Computed values

With rev-vdW-DF2, we obtain for AlH(N(CH₃)₂)2(ad) on the (110) face of NiAl ending in a mixed Al–Ni layer a shortest Al–Ni bond length between adsorbate and surface of 2.38 angstrom, a shortest Al-Al bond length at the adsorbate/surface interface of 2.67 angstrom, a shortest N–Al bond length between adsorbate and surface of 2.23 angstrom, a shortest H–Ni bond length between adsorbate and surface of 1.56 angstrom, a r(Al–N) within the adsorbate of 1.90 angstrom and a longest carbon-nitrogen bond length in the adsorbate of 1.48 angstrom.